We ran PBEsol on r2SCAN+rVV10 geometries on a perovskite SrTiO3/BaZrO3 (110) superlattice (2 and 2 cation planes in turn, stress-free, space group P2, pseudocubic axes a ≤ b) (remark: not checked against measurements; its symmetry isn't settled) and found that its average Born effective charge of O along the a axis is -3.02 e, its average Born dynamical charge of O along b is -3.02 e and its mean Z*_cc(O) is -2.75 e.
When the reaction SiClF3* → SiF3* + Cl* on Si-terminated MnP-type RhSi(011) (axes b < a < c) is calculated with harmonic transition-state theory on RPBE//rev-vdW-DF2, the 300 °C reverse rate constant per site at unit coverages, log10(k/s⁻¹) is -4.3 and the base-10 logarithm of the reactive sticking coefficient at 300 °C is -14.0.
We ran B3LYP-D4/C-PCM on the second transition structure along the aqueous pathway for H3PO4-facilitated Si–N scission by water in SiCN modeled as a Si(CH3)2(NH2)-NHSiH3 cluster (3 further explicit waters, etchant at 1 mol/L, associative path; at this point: 2 H transfers) and found that its Si–N_LG distance (LG: leaving group) is 1.827 Å and its magnitude of the imaginary frequency ν‡ is 786 cm^-1.
We ran r2SCAN+rVV10 on tetragonal ZrO2 (P42/nmc) whose cation sites are 6.25% Al and 3.12% Ce and whose O sites are 1.56% vacant for charge compensation (stress-free, one quasi-random Zr29Al2CeO63 cell) and found that its mean Bader charge on Al atoms is 2.58 e, its mean Bader charge on Zr atoms is 2.69 e, its mean Bader charge on Ce atoms is 2.41 e and its mean Bader charge on O atoms is -1.36 e.
We ran DFT-r2SCAN on substitutional La on the Zn site in GaInZnO4 [R3m] (ordered model, charge +1) and found that its La self-force constant along the softest principal axis is 14.0 eV/Å², its on-site force constant of La along the intermediate principal axis is 14.0 eV/Å² and its on-site force constant of La along the stiffest direction is 21.9 eV/Å².
When the reaction Al(C2H5)2* + TaCl5* → Al(C2H5)2Cl* + TaCl4* on Al-terminated Al3Ta(110) is calculated with harmonic transition-state theory on RPBE//rev-vdW-DF2 (remark: the program warned about an electronic state), the 300 °C reverse rate constant per site at unit coverages, log10(k/s⁻¹) is -1.8.
When iridium replacing gold at the intrinsic stacking fault on the (111) plane in Au [Fm-3m] is calculated with PBEsol on rescaled r2SCAN geometries (VASP) (remark: not checked against measurements), the segregation energy at the site closest to the fault plane (negative = bound) is 0.104 eV and the ΔE_seg (most favorable site near the fault, negative = segregation favored) is 0.007 eV.
We ran transition-state theory on r2SCAN+rVV10 on (2,4-dimethylpentadienyl)(ethylcyclopentadienyl)ruthenium adsorbed on a full inhibitor layer of acetic acid (bound by AcOH + OH* → C2H3O2* + H2O; 3.4 per nm²) on OH-terminated amorphous SiO2 (4.1 OH nm⁻²) (1.45 nm² cell, gas at 10 Pa) (remark: not checked against measurements; crowded by its periodic images; one patch of a glass that a learned potential made; the slab has a lower form; with estimated vibrations) and found that its log10 of the equilibrium site occupancy (fraction of sites) by the intact molecule at 250 °C, neglecting reactions is -8.7.
We ran r2SCAN+rVV10 on an N atom (bonded to 2 C, and to Si and Ti of the surface) of intact adsorbed pyridine on pristine C54 TiSi2(001) (coverage 0.64 per nm²) (remark: the thin slab distorts; the surface is metastable, as it has a lower form) and found that its minimum N–C bond length is 1.40 Å, its maximum bond distance r_max(N–C) is 1.49 Å, its N–Si bond length to the surface is 1.95 Å, its N–Ti bond length to the surface is 2.29 Å and its height h above the top non-H atom of the adsorbate-free slab is 1.5 Å.
We ran optB88-vdW//rev-vdW-DF2 on the H-transfer step from adsorbed NHNH to the Pt(111) surface, NHNH* → NHN* + H* (remark: not checked against measurements) and found that its reaction energy relative to isolated adsorbed species, without coadsorbate interactions is -0.20 eV.
We ran LAK + Landauer transport on the hcp Zr twin boundary with twin plane (32-53) (remark: the same calculation in r2SCAN missed its lab check; a lower structure may exist; may depend on the cell's size) and found that its area-specific resistance is 2.55 fΩ m², its mean electron reflectivity is 55.1 % and its area-normalised Landauer conductance, G/A is 0.2165 ×10¹⁵ S/m².
We ran DFT-PBEsol on the band of the Si-H stretch of SiH bonded to three Si (2 modes per cell) at the reacting site after the step SiH3CH3(g) → SiH2CH3* + H* (at two bonded surface atoms (bare Si and bare Si)) on otherwise H-terminated Si(110) (1.3 nm² cell) (remark: not checked against measurements; the product may have lower forms; rough, from few k-points) and found that its per-cell infrared absorption intensity summed over x and y in the surface plane is 130 km/mol.
When a Ga atom (bonded to 4 O at 1.81 to 1.89 Å) in amorphous ternary oxide containing indium and gallium in a mole ratio of 1 to 5 (defect-free, quenched sample 1) is calculated with DFT-r2SCAN (remark: such values missed their lab check; a learned potential made the glass), the NQCC C_Q for Ga-71 is 23.6 MHz and the EFG tensor asymmetry is 0.67.
We ran HSE06-D3(BJ)//r2SCAN+rVV10 on an inhibitor layer of hexamethyldisilazane (bound by SiMe3(NHSiMe3) + H* → SiC3H9* + SiC3H11N) on OH-terminated amorphous Al2O3 (7.2 OH nm⁻²) (1.11 nm² cell) (remark: r2SCAN+rVV10 missed its lab check on layers' densities and losses; one patch of a glass that a learned potential made; the slab has a lower form; this layer may not form) and found that its reaction energy per added molecule from 0 to 0.9 per nm² is -0.97 eV, its reaction energy per added molecule from 0.9 to 1.8 per nm² is -1.02 eV, its reaction energy per added molecule from 1.8 to 2.7 per nm² is -0.83 eV and its reaction energy per added molecule from 2.7 to 3.6 per nm² is -0.14 eV.
We ran scalar-relativistic CCSD(T) on a two-atom system of uncharged Ni and Y in free space (lowest electronic state found, head-on collision, by centre-of-mass energy) (remark: not checked against measurements) and found that its distance of closest approach at 1 eV is 1.649 Å, its distance of closest approach at 3 eV is 1.573 Å, its distance of closest approach at 10 eV is 1.425 Å, its distance of closest approach at 300 eV is 0.799 Å, its distance of closest approach at 1000 eV is 0.597 Å and its distance of closest approach at 3000 eV is 0.4158 Å.
We ran r2SCAN-D4//ωB97X-D3(BJ) on gaseous NiI (name: nickel monoiodide) (remark: not checked against measurements; the double hybrid and the other functionals disagree; includes a large, rough spin-orbit shift) and found that its ionization energy without geometry relaxation is 8.12 eV.
We ran HSE06-D3(BJ)//r2SCAN+rVV10 on the reaction GeH4(g) → GeH3* + H* (dissociative adsorption) at the two atoms of one dimer (bare Si and bare Si) on bare Si(001)-2×1 surface with one P atom buried just below the reaction site (2.36 nm² cell) (remark: r2SCAN+rVV10 missed its lab check on barriers; its electronic state is in doubt) and found that its forward reaction barrier from the adsorbed state is 0.29 eV, its apparent activation energy (TS relative to the separated reactants) is -0.24 eV and its reverse barrier is 2.32 eV.
When a surface O atom (bonded to 4 Mg, and to Si of the adsorbate; 0.5 Å above the adsorbate-free surface's top heavy atom) beside intact adsorbed SiH2Cl2 on bare MgO (100) substrate (coverage 0.71 per nm²) is calculated with PBEsol ΔSCF on r2SCAN+rVV10 geometries (remark: its lab check passed, but had no case like this; a bond of the surface opens), the binding energy E_b of the oxygen 1s level with respect to the vacuum level of the surface without adsorbates (calibrated to one measured line) is 535.90 eV and the O 1s BE shift from the substrate signal is 1.86 eV.
We ran ωB97M-V/SMD//B3LYP-D4 on the aqueous cleavage of the Hf-O bond of Hf(OH)3-OY(OH)2(H2O) (a cluster model of doped or mixed HfO2) by HF with H3O⁺ (3 further explicit waters, etchant at 1 mol/L, its parts already together, a path on which the metal first binds the new group) (remark: this method missed its lab check; includes the metal's uptake of water; the metal may hold too few waters; forms with a further bridge, which can be much lower, were left out) and found that its ΔE_elec of the reactant complex vs. separated reactants is -280.3 kJ mol⁻¹, its electronic energy of TS1 (Hf–F bond formation) relative to the isolated reactants is -247.9 kJ mol⁻¹, its ΔE_elec of Int1 (incoming non-aqua ligand coordinated to the metal, bond not yet cleaved) relative to infinitely separated reactants is -321.7 kJ mol⁻¹, its second-step (2 H transfers) transition-state electronic energy relative to the reactants at infinite separation is -262.9 kJ mol⁻¹, its IM2 electronic energy vs. isolated reactants (non-water ligand added to metal, target bond unbroken) is -280.6 kJ mol⁻¹ and its electronic energy of TS3 (Hf-O bond cleavage) relative to the separated reactants is -265.4 kJ mol⁻¹.
We ran DFT-r2SCAN on substitutional Cr on the Si site in 4H-SiC [P63mc] (on the quasi-cubic site of Si, net spin 2 μB at charge 0 and 3 μB at charge -1) and found that its mass-weighted lattice relaxation ΔQ between the 0 and -1 charge states is 0.68 amu^½ Å and its largest atomic displacement between the 0 and -1 charge states is 0.09 Å.
We ran r2SCAN-D4//PBE0-D3(BJ) on the gas-phase reaction Ti(OMe)4 + HF → TiF(OMe)3 + MeOH (remark: not checked against measurements; the reactants first form a complex; the barrier from the reactants' complex may be much higher) and found that its enthalpy of activation at 298 K (one step, relative to separated reactants) is -42.0 kJ mol⁻¹.
We ran LAK on r2SCAN geometries on an O atom (bonded to 1 In, 1 Ga and 2 Zn at 1.95 to 2.27 Å) in amorphous InGaZnO_x (In/Ga/Zn molar ratio 1/1/2) (defect-free, quenched sample 1) (remark: such values missed their lab check; a learned potential made the glass) and found that its oxygen-17 quadrupolar coupling C_Q is 2.34 MHz.
When a Ga atom (neighbours O at 1.82, 1.91 and 1.92 Å; nearest metal Ga at 2.84 Å; 2.06 Å from the defect) with the most spin in its sphere at interstitial H (charge 0; as a hydroxyl; nearest metals Ga at 2.1 Å, Ga at 2.4 Å, Ga at 2.6 Å, Ga at 2.9 Å and Ga at 3.4 Å) in amorphous Ga2O3 is calculated with LAK on r2SCAN geometries (remark: a learned potential made the glass; this form is never the stable one in HSE06), the s contribution to the local spin moment in the PAW sphere is 0.147 electrons, the spin-up minus spin-down p occupancy of the atom's PAW sphere is 0.123 electrons and the d spin density integrated over the atom's PAW sphere is 0.014 electrons.
We ran rev-vdW-DF2 on cyclo[CH(CH2CH3)CH2CH2CH2CH2](ads) on Rh(111) and found that its adsorption-induced change in zero-point energy is -0.1 eV, its net adsorbate charge (Bader partitioning of the electron density) is 0.03 e, its work function shift on adsorption at 1 adsorbate per 1.01 nm² is -0.81 eV and its highest harmonic wavenumber of the adsorbate is 3015 cm^-1.
We ran DFT-r2SCAN on Li migration by the interstitial mechanism in HfO2 [Pca21] (path: the lowest for long-range travel along one line, charge +1) (remark: not checked against measurements) and found that its lowest eigenvalue of the saddle-point elastic dipole tensor relative to the orientation-averaged ground state (positive for lattice expansion) is -6.5 eV, its ΔP_2 (ΔP_1 ≤ ΔP_2 ≤ ΔP_3), principal values of the saddle-point elastic dipole minus the orientation-averaged ground-state dipole, positive = expansive is 0.5 eV and its largest principal value of the saddle-point elastic dipole tensor relative to the orientationally averaged ground-state dipole tensor (positive for lattice expansion) is 6.2 eV.
We ran PBE0-D3(BJ)/SMD//B3LYP-D4 with no outer waters on the aqueous conversion of [Ce(HO2)3(H2O)4]⁺ (roughly bicapped square antiprismatic, singlet, ligand bound by 3 O and 3 OH, protonated at coordinated O ×3) to [Ce(HO2)3(H2O)3]⁺ (tricapped trigonal prismatic, singlet, ligand bound by 3 O and 3 OH, protonated at coordinated O ×3) (balanced by liquid water; ligand, in any protonation state: peroxide) (remark: not checked against measurements) and found that its standard-state Gibbs free energy change (25 °C) is -5.1 kJ mol⁻¹.
We ran PBE0-D3(BJ)//ωB97X-D3(BJ) on the gas-phase electron-impact dissociative ionization Co(O)H + e⁻ → O⁺ + CoH + 2e⁻ (remark: not checked against measurements) and found that its thermodynamic threshold (T = 0 K) is 17.70 eV.
We ran ωB97M-V//ωB97X-D3(BJ) on gaseous Sn(NH2)3 (name: triamidotin) (remark: a structure keeps a stray imaginary mode) and found that its change in cation energy upon geometry optimization from the neutral structure is -0.98 eV.
We ran PBEsol on rescaled r2SCAN geometries on an unsupported 2.41-nm-thick nanosheet with (100) faces, made of CoSi [P213] (44 atomic layers, both faces Co/Si-terminated and cut 0.87 Å above the next Co/Si layer, 300 K, current along the more conductive in-plane <100> axis) (remark: not checked against measurements; functionals differ widely on its moments) and found that its ballistic conductance per unit width at E − E_F = -0.2 eV is 8.00 G₀/nm, its ballistic conductance per unit width at E − E_F = -0.1 eV is 5.44 G₀/nm, its ballistic conductance per unit width at E − E_F = +0.1 eV is 5.75 G₀/nm and its ballistic conductance per unit width at E − E_F = +0.2 eV is 6.02 G₀/nm.
When an In atom (bonded to 7 O at 2.10 to 2.59 Å) in amorphous InGaZnO_x (In/Ga/Zn molar ratio 5/1/6) (defect-free, quenched sample 2) is calculated with DFT-r2SCAN (remark: such values missed their lab check, which had only other elements; a learned potential made the glass), the indium-115 quadrupolar coupling C_Q is -185 MHz and the EFG tensor asymmetry is 0.59.
When a bilayer of α-In2Se3-type Ga2S3 (fourfold side up) on α-In2Se3-type Ga2S3 (fourfold side down) in AbBcA BcAaB stacking (sites lettered from the bottom, anions in capitals) is calculated with optB86b-vdW (remark: not checked against measurements), the frequency of the shearing vibration between rigid layers is 17.4 cm^-1 and the interlayer breathing mode of rigid layers is 28.1 cm^-1.
We ran r2SCAN+rVV10 on a-TiO2(101) (a = anatase), initially bare, with 7.8 O per nm² each replaced by 2 F (1.16 nm² cell) (remark: a rebuilt layer, which a real surface needn't reach) and found that its Bader charge before modification (mean), lifted surface Ti bonded to 6 added F is 2.33 e and its post-modification mean Bader charge, lifted surface Ti bonded to 6 added F is 2.48 e.